Computed values

Formula  Space group  Method  Remark  Total-energy difference E − E_Pmn21 [meV per atom]
BeCdO₂  No. 26  N12  -  -23.07
BeZnSe₂  No. 122  PBEsol+D3  -  -10.28
ordered Zr₀.₅Ti₀.₅Si  No. 38  LDA  doubtful: it includes the strain energy of another functional's geometry  23.31